Calculated properties

## intermetallic WOs3 (P63/mmc, #194)
DFT-r2SCAN results
ρλ product along the least favorable axis: 11.7 ×10⁻¹⁶ Ω m²

## intermetallic VMo (Cmmm, #65)
DFT-r2SCAN results
ρλ product along the least favorable axis: 6.65 ×10⁻¹⁶ Ω m²

## La3 Sb1 Se2 (Immm, #71)
r2SCAN+rVV10 results
ρλ product along the least favorable axis: 19.2 ×10⁻¹⁶ Ω m²

## Zr3IrN (zirconium iridium nitride) (Cmcm, #63)
DFT-r2SCAN results
ρλ product along the least favorable axis: 26.3 ×10⁻¹⁶ Ω m²

## As1 Ga1 Sb1 Sr2 (P21/m, #11)
r2SCAN+rVV10 results
ρλ product along the least favorable axis: 407 ×10⁻¹⁶ Ω m²

## intermetallic Ba6RhPdAu2 (R3, #146)
DFT-r2SCAN results
ρλ product along the least favorable axis: 41.6 ×10⁻¹⁶ Ω m²

## intermetallic Sr2Zn3In5 (P-4m2, #115)
DFT-r2SCAN results
ρλ product along the least favorable axis: 25.9 ×10⁻¹⁶ Ω m²

## intermetallic Ba2AgIn (P4/mmm, #123)
DFT-r2SCAN results
ρλ product along the least favorable axis: 56.0 ×10⁻¹⁶ Ω m²

## Mg5Rh2ZnIn2 (P4/mbm)
DFT-r2SCAN results
ρλ product along the least favorable axis: 23.0 ×10⁻¹⁶ Ω m²

## B1 Ge2 Os2 Y2 (C2/m, #12)
DFT-r2SCAN results
ρλ product along the least favorable axis: 45.6 ×10⁻¹⁶ Ω m²

## Ba3 C3 N3 Ru1 (P63/m, #176)
DFT-r2SCAN results
ρλ product along the least favorable axis: 378 ×10⁻¹⁶ Ω m²

## intermetallic Ti4Fe3Ni (Pmmm, #47)
DFT-r2SCAN results
ρλ product along the least favorable axis: 13.5 ×10⁻¹⁶ Ω m²
spin polarization of the current: 51 %

## Ba2Sr3GaAl5 (P-6m2)
DFT-r2SCAN results
ρλ product along the least favorable axis: 33.0 ×10⁻¹⁶ Ω m²
spin polarization of the current: 3 %

## V3Ni4P4 (vanadium nickel phosphide) (Pm, #6)
DFT-r2SCAN results
ρλ product along the least favorable axis: 72.0 ×10⁻¹⁶ Ω m²
spin polarization of the current: 21 %

## Ca2Pd3Ga4Al (P-4m2)
DFT-r2SCAN results
ρλ product along the least favorable axis: 30.5 ×10⁻¹⁶ Ω m²

## ErRh3B2 (erbium rhodium boride) (P6/mmm, #191)
DFT-r2SCAN results
ρλ product along the least favorable axis: 30.6 ×10⁻¹⁶ Ω m²

## intermetallic Y2CuSn (Amm2, #38)
DFT-r2SCAN results
ρλ product along the least favorable axis: 48.7 ×10⁻¹⁶ Ω m²

## TmMnGe (thulium manganese germanide) (P-62m, #189)
DFT-r2SCAN results
ρλ product along the least favorable axis: 79.7 ×10⁻¹⁶ Ω m²

## GeTe2 (Ibam)
r2SCAN+rVV10 results
ρλ product along the least favorable axis: 186 ×10⁻¹⁶ Ω m²

## intermetallic Ir2ZrIn (Pmmm, #47)
DFT-r2SCAN results
ρλ product along the least favorable axis: 76.7 ×10⁻¹⁶ Ω m²

## Au2Zn3 (Fdd2)
DFT-r2SCAN results
ρλ product along the least favorable axis: 15.4 ×10⁻¹⁶ Ω m²

## intermetallic MgIr (C2/m, #12)
DFT-r2SCAN results
ρλ product along the least favorable axis: 27.1 ×10⁻¹⁶ Ω m²

## intermetallic Mg3Ir2PdIn3 (P-62m, #189)
DFT-r2SCAN results
ρλ product along the least favorable axis: 20.1 ×10⁻¹⁶ Ω m²

## LaYGa (Pnma)
DFT-r2SCAN results
ρλ product along the least favorable axis: 73.6 ×10⁻¹⁶ Ω m²
spin polarization of the current: 70 %

## intermetallic Mn3Ru (Cmcm, #63)
DFT-r2SCAN results
ρλ product along the least favorable axis: 15.6 ×10⁻¹⁶ Ω m²
spin polarization of the current: -5 %

## Y3PtAl3 (C2/m)
DFT-r2SCAN results
ρλ product along the least favorable axis: 56.2 ×10⁻¹⁶ Ω m²

## intermetallic Sc2Ir3Al (P63/mmc, #194)
DFT-r2SCAN results
ρλ product along the least favorable axis: 25.7 ×10⁻¹⁶ Ω m²

## Ba4Zn3Ga (Pmm2)
DFT-r2SCAN results
ρλ product along the least favorable axis: 108 ×10⁻¹⁶ Ω m²

## Zr3TiGa2 (Cmmm)
DFT-r2SCAN results
ρλ product along the least favorable axis: 34.9 ×10⁻¹⁶ Ω m²

## intermetallic MoCrNi6 (Fmmm, #69)
DFT-r2SCAN results
ρλ product along the least favorable axis: 16.1 ×10⁻¹⁶ Ω m²

## S5 Sb1 Y5 (C2/m, #12)
r2SCAN+rVV10 results
ρλ product along the least favorable axis: 33.2 ×10⁻¹⁶ Ω m²

## intermetallic Ti2Ni3Al (Cmmm, #65)
DFT-r2SCAN results
ρλ product along the least favorable axis: 24.2 ×10⁻¹⁶ Ω m²